Calculated properties

Compound; Space group; Functional; Remark; Mixing energy relative to CaSe and SrSe in the P63/mmc structure [meV per atom]
Sr5CaSe6; P-62m; r2SCAN0; doubtful: it includes the strain energy of another functional's geometry; 6.373